Computed values

According to r2SCAN+rVV10, Cs2HfS3 [Cmcm] (remark: without LO-TO splitting) has a highest optical phonon frequency at Γ of 397 1/cm.
According to r2SCAN+U, CsFeP2O7 [P2_1/c] (remark: without LO-TO splitting) has a highest optical phonon frequency at Γ of 1235 1/cm.
At the r2SCAN+rVV10 level, Sn4S5 [I4/m] (remark: without LO-TO splitting) shows a highest optical phonon frequency at Γ of 205 1/cm.
According to r2SCAN+rVV10, C6H4Cl2MnN2 [P2_1/c] (remark: without LO-TO splitting) has a highest optical phonon frequency at Γ of 3220 1/cm.